* Fr2RbBiF6 (Fm-3m), neutral Rb-on-Fr antisite, 40-atom cell, from the pure elements: DFT-PBEsol (remark: doubtful: the cell's symmetry or starting geometry may have kept it from a lower structure) formation enthalpy 0.1 eV
* tetragonal Mn2FeInN (P4/mmm), neutral vacant manganese site (Va_{Mn}), 30-site supercell, all Δμ = 0 relative to the elemental phases: DFT (r2SCAN) formation enthalpy 0.3 eV
* tetragonal KAg2SbSe4 (I-42m), neutral vacant selenium site (Va_{Se}), 32-site supercell, all Δμ = 0 relative to the elemental phases: hybrid DFT (HSE06) (remark: doubtful: it includes the strain energy of another functional's geometry) formation enthalpy 0.4 eV
* Ca2Ag3Ga4Al (P-4m2), neutral O interstitial, 30-atom cell, from the pure elements: SevenNet-0 (machine-learned potential) formation enthalpy -3.0 eV
* tetragonal NbVAl2 (P4/mmm), neutral vacant vanadium site (Va_{V}), 32-site supercell, all Δμ = 0 relative to the elemental phases: DFT (r2SCAN) formation enthalpy 1.3 eV
* tetragonal CoPd8 (I4/mmm), neutral boron interstitial defect (B_{i}), Pd-rich environment, 27 atoms per supercell: PET-OMat-S (machine-learned potential) formation enthalpy -0.8 eV
* orthorhombic PtNi3Zn4 (Pmmm), neutral hydrogen interstitial defect (H_{i}), 32-site supercell, all Δμ = 0 relative to the elemental phases: MACE-MPA-0 (machine-learned potential) formation enthalpy 0.3 eV
* trigonal Rb2NaRhBr6 (P-3m1), neutral fluorine interstitial defect (F_{i}), 30-site supercell, all Δμ = 0 relative to the elemental phases: DFT-PBEsol formation enthalpy -1.1 eV
* Sc3Pd12Sn (P4/mmm), neutral Pd vacancy (site 5 of 5), 32-atom cell, from the pure elements: PET-OMAD-S (machine-learned potential) formation enthalpy 1.5 eV
* rhombohedral BaHf4S8 (R-3m), neutral vacant hafnium site (Va_{Hf}) (site 2 of 2), 26-site supercell, all Δμ = 0 relative to the elemental phases: DFT-PBEsol formation enthalpy 5.9 eV
* tetragonal MgMn2Te4 (I4_1/amd), neutral vacant magnesium site (Va_{Mg}), 28-site supercell, all Δμ = 0 relative to the elemental phases: PET-OMat-S (machine-learned potential) formation enthalpy 1.4 eV
* orthorhombic Hf2TiN2O3 (Amm2), neutral vacant oxygen site (Va_{O}) (site 1 of 4), 48-site supercell, all Δμ = 0 relative to the elemental phases: SevenNet-0 (machine-learned potential) formation enthalpy 6.6 eV
* hexagonal SrRh6SbAs3 (P-6m2), neutral antisite antimony on the rhodium sublattice (Sb_{Rh}) (11-fold site), 33-site supercell, all Δμ = 0 relative to the elemental phases: r2SCAN+SOC (remark: doubtful: it includes the strain energy of another functional's geometry) formation enthalpy 2.9 eV
* Pd8AgZn2 (C2/m), neutral H interstitial, 33-atom cell, from the pure elements: WC (remark: doubtful: it includes the strain energy of another functional's geometry) formation enthalpy -0.4 eV
* perovskite KTaO3, neutral oxygen self-interstitial (O_{i}), 40-site supercell, all Δμ = 0 relative to the elemental phases: DFT (r2SCAN) formation enthalpy 2.1 eV
* Zr5Sn3S (P63/mcm), neutral Sn interstitial, 36-atom cell, from the pure elements: hybrid DFT (HSE06) (remark: doubtful: it includes the strain energy of another functional's geometry) formation enthalpy 5.5 eV
* triclinic Sc5Ir3 (P-1), neutral iridium self-interstitial (Ir_{i}), Sc-rich environment, 32 atoms per supercell: hybrid DFT (HSE06) (remark: doubtful: it includes the strain energy of another functional's geometry) formation enthalpy 1.8 eV
* monoclinic Pt3S2Se2Te2 (C2/m), neutral platinum self-interstitial (Pt_{i}), 27-site supercell, all Δμ = 0 relative to the elemental phases: rVV10 formation enthalpy 1.2 eV
* tetragonal Ca2Ni3CuGa4 (P-4m2), neutral antisite nickel on the gallium sublattice (Ni_{Ga}) (site 3 of 3), 30-site supercell, all Δμ = 0 relative to the elemental phases: DFT-PBEsol formation enthalpy 1.0 eV
* monoclinic Li4Ba3Bi4 (C2/m), neutral vacant bismuth site (Va_{Bi}) (6-fold site), 33-site supercell, all Δμ = 0 relative to the elemental phases: DFT-PBEsol formation enthalpy 2.5 eV
* Cd2Zn5S6Se (R3m), neutral S vacancy (site 5 of 6), 42-atom cell, from the pure elements: DFT-PBEsol formation enthalpy 3.2 eV
* rhombohedral La8P3NTe4 (R-3m), neutral lanthanum self-interstitial (La_{i}), 32-site supercell, all Δμ = 0 relative to the elemental phases: optB88-vdW (remark: doubtful: it includes the strain energy of another functional's geometry) formation enthalpy 3.3 eV
* monoclinic Ga4AsSb3 (Cm), neutral vacant arsenic site (Va_{As}) (site 1 of 2), 32-site supercell, all Δμ = 0 relative to the elemental phases: PET-MAD-S 1.6+D3(BJ) (machine-learned potential) formation enthalpy 3.5 eV
* hexagonal Zr2In (P6_3/mmc), neutral vacant indium site (Va_{In}), Zr-rich environment, 36 atoms per supercell: r2SCAN+D3(BJ) (remark: doubtful: it includes the strain energy of another functional's geometry) formation enthalpy 2.3 eV
* rhombohedral Be17Ta2 (R-3m), neutral vacant beryllium site (Va_{Be}) (10-fold site), Ta-rich environment, 38 atoms per supercell: DFT (r2SCAN) formation enthalpy 1.4 eV
* hexagonal Ti3ZnN2 (P6_3/mmc), neutral vacant nitrogen site (Va_{N}), 48-site supercell, all Δμ = 0 relative to the elemental phases: DFT (r2SCAN) formation enthalpy 4.2 eV
* tetragonal Pd9In2Sb (P4/mmm), neutral antisite indium on the palladium sublattice (In_{Pd}) (site 4 of 4), 24-site supercell, all Δμ = 0 relative to the elemental phases: DFT-PBEsol formation enthalpy -0.3 eV
* tetragonal Na2CrO4 (I-42m), neutral antisite chromium on the sodium sublattice (Cr_{Na}), 28-site supercell, all Δμ = 0 relative to the elemental phases: DFT (r2SCAN) (remark: doubtful) formation enthalpy 0.9 eV
* trigonal Rb3NaBe2F8 (P-3m1), neutral vacant rubidium site (Va_{Rb}) (12-fold site), 28-site supercell, all Δμ = 0 relative to the elemental phases: DFT-PBEsol formation enthalpy 6.6 eV
* In6GaAs2Sb5 (Cm), neutral Sb-on-As antisite (next to 1 Ga and 3 In), 42-atom cell, from the pure elements: r2SCAN+D3(BJ) formation enthalpy 0.3 eV
* CdZn5S5Se (Cm), neutral S vacancy (site 5 of 5), 36-atom cell, from the pure elements: DFT-PBEsol (remark: doubtful: it relaxed to a cell whose proportions differ from the given one's by over 8%) formation enthalpy 3.4 eV
* orthorhombic Ir3B2 (Fdd2), neutral vacant boron site (Va_{B}), Ir-rich environment, 30 atoms per supercell: MS0 (remark: doubtful: it includes the strain energy of another functional's geometry) formation enthalpy 1.9 eV